Simulation summary

NaBiHf2O6 in Imm2, -2% uniaxial strain along [001]; GW (G0W0@r2SCAN); calculated band gap: 4.2 eV
Al1 Cu1 Pt1 in Ama2; HSE06; calculated band gap: 0.0 eV